{"compound": "TaAl", "space_group": "Immm", "method": "SevenNet-l3i5 (machine-learned potential)", "mean atomic volume [Å³ per atom]": 17.5}
{"compound": "MgS2TeZn2", "space_group": "Imm2, No. 44", "system": "uniaxial strain ε = -2.4% along [100]", "method": "GGA-PBEsol", "mean atomic volume [Å³ per atom]": 22.9}
{"compound": "Ca4BiTe2Br", "space_group": "I4/mmm", "system": "at 1.5 GPa", "method": "r²SCAN", "mean atomic volume [Å³ per atom]": 31.1}
{"compound": "Pt4Ru", "space_group": "R-3m, No. 166", "method": "r²SCAN", "mean atomic volume [Å³ per atom]": 14.9}